Simulation summary

crystal  space group  system  functional  remark  result
Ru  No. 194  ordered alloy with aluminum at a site fraction x = 1/16 on the ruthenium sublattice, neutral Ru15Al cell of symmetry P-6m2  r²SCAN  -  average lattice parameter a referred to the host unit cell 2.705 Å; mean c lattice constant per host cell 4.270 Å
gas-phase dissociative electron attachment e⁻ + Y(OH)(OiPr)2 → Y(OiPr)2 + OH⁻  -  -  B2GP-PLYP-D3(BJ)//ωB97X-D3(BJ)  not checked against measurements  minimum energy thermochemically required for the reaction at 0 K 3.48 eV
one Nb atom on free-standing pristine monolayer 1T-HfSe2  -  -  HSE06+rVV10 on r2SCAN+rVV10 geometries  the same calculation in r2SCAN+rVV10 missed its lab check; may not be converged  binding strength at the deepest site, measured from the isolated atom (positive if bound) 4.14 eV; ΔETS for atom permeation, referenced to the gas-phase atom -1.84 eV
a-InGaZnO (In:Ga:Zn = 10:1:1)  -  O atom (bonded to 3 In and 1 Zn; 3.89 Å from the defect) at an O vacancy holding one H (charge +1; as H on metal; the missing O was bonded to 4 In; nearest metals In at 2.0 Å, In at 2.5 Å, In at 2.6 Å, In at 3.4 Å and In at 4.2 Å)  r²SCAN  not checked against measurements; a learned potential made the glass; without the cell's charged background, about 0.2 eV higher per unit of positive charge; with the core hole its sign may differ  O 1s binding energy shift in the initial-state approximation, relative to the O mean in the pristine film 0.43 eV; O 1s binding energy shift without final-state effects, relative to the same atom in the absence of the defect 0.01 eV